{"compound": "TS2 structure on the Ga–P cleavage pathway of Ga(OH)2(H2O)-PH2 (a molecular model of GaP) reacting with H3PO4 in water", "system": "6 further explicit waters, etchant at 1 mol/L, a path on which the metal first binds the new group; at this point: H transfer", "method": "B3LYP-D4/C-PCM", "Ga-P distance (bond to the leaving group) [Å]": 2.370, "magnitude of the imaginary frequency [cm-1]": 1125}
{"compound": "Al3Nb", "space_group": "I4/mmm", "system": "V_Nb–He complex", "method": "DFT (r2SCAN)", "remark": "not checked against measurements", "log10 of the vacancies per host atom needed to trap half of the He (100 °C)": -39.8, "log10 of the vacancies per host atom needed to trap half of the He (400 °C)": -22.4, "log10 of the vacancies per host atom needed to trap half of the He (800 °C)": -14.3}
{"compound": "an interstitial N2 molecule in amorphous InGaZnO4 (cooled at 3 K/ps)", "system": "mean over sites beside voids", "method": "r2SCAN + transition-state theory", "remark": "a learned potential made the glass; not checked against measurements; a lower hop is often missed; one hop doesn't show how mobile it is", "log10 of the lowest-barrier hop's rate per second (charge 0, N2 moves to another place, at 100 °C)": -9.9, "log10 of the lowest-barrier hop's rate per second (charge 0, N2 moves to another place, at 250 °C)": -3.3, "log10 of the lowest-barrier hop's rate per second (charge 0, N2 moves to another place, at 400 °C)": 0.3}
{"compound": "cubic BAs", "space_group": "F-43m", "system": "As on B's site next to Si on B's site, in its lowest form at each charge", "method": "DD-r2SCAN", "remark": "not checked against measurements", "relaxation volume (charge -1, Fermi level at the valence band top) [Å³]": 30.4, "relaxation volume (charge -1, Fermi level at the conduction band bottom) [Å³]": 31.5, "slope of the formation energy with tensile biaxial strain in the (001) plane (charge -1, Fermi level at the valence band top, minimum over orientations) [meV/%]": -461, "slope of the formation energy with tensile biaxial strain in the (001) plane (charge -1, Fermi level at the valence band top, maximum over orientations) [meV/%]": -348, "slope of the formation energy with tensile strain under uniaxial stress along [110] (charge -1, Fermi level at the valence band top, minimum over orientations) [meV/%]": -229, "slope of the formation energy with tensile strain under uniaxial stress along [110] (charge -1, Fermi level at the valence band top, maximum over orientations) [meV/%]": -159}
{"compound": "a free-standing (101) film of 8 cation layers cut from polar orthorhombic (Pca21) ZrO2", "system": "polar axis c, with 1 × (O added as a peroxide) on each face per 37 Å² cell", "method": "r2SCAN+rVV10", "remark": "not checked against measurements; it may have no barrier to the lower form; only metastable; the k-mesh can miss a band edge", "electron affinity (from the bulk band edge, polarization's positive face) [eV]": 1.45, "electron affinity (from the bulk band edge, polarization's negative face) [eV]": 4.33}
{"compound": "homogeneous gas-phase protolytic reaction between IrCl3 and H2O2 producing Ir(OOH)Cl2 and HCl", "method": "ωB97X-D3(BJ)", "H-Cl distance (new bond in the second product) [Å]": 1.28, "H-Cl Mayer bond order (new bond in the second product)": 0.99}
{"compound": "bare rutile TiO2(110)", "system": "ordered monolayer of the alcohol C8H18O (R-OH → RO* + H*, R = octyl, H* on a surface anion), 3.49 molecules per nm², 2 per cell", "method": "optB88-vdW on rev-vdW-DF2 geometries", "remark": "not checked against measurements; sensitive to the slab's thickness; protons moved, so the layer isn't quite the equation's product", "reaction energy per molecule (from the uncoated surface and the gas, negative if favourable) [eV]": -2.15}
{"compound": "amorphous indium gallium zinc oxide with an atomic ratio of In:Ga:Zn = 1:1:2", "system": "O atom (bonded to 1 In and 2 Ga; 3.03 Å from the defect) at an O vacancy holding one H (charge +1; as H on metal; the missing O was bonded to 2 Ga and 1 Zn; nearest metals Ga at 1.7 Å, Zn at 2.1 Å, Ga at 2.4 Å, Zn at 3.5 Å and Zn at 3.6 Å)", "method": "HSE06 on r2SCAN geometries", "remark": "such values missed their lab check; a learned potential made the glass", "quadrupole coupling C_Q of ¹⁷O [MHz]": 5.40}